Rb<sub>2</sub>KPdCl<sub>4</sub>F<sub>2</sub> (space group C2/m, monoclinic) was studied in r2SCAN (remark: doubtful: the cell and its end members may not have kept one structure), where its energy of mixing from Rb2KPdF6 and Rb2KPdCl6 in the I4/m structure equals -10.94 meV/atom.
Rb<sub>2</sub>KPdCl<sub>2</sub>F<sub>4</sub> (space group I4/m, tetragonal) was studied in r2SCAN (remark: doubtful: the cell and its end members may not have kept one structure), where its energy of mixing from Rb2KPdF6 and Rb2KPdCl6 in the I4/m structure equals 29.76 meV/atom.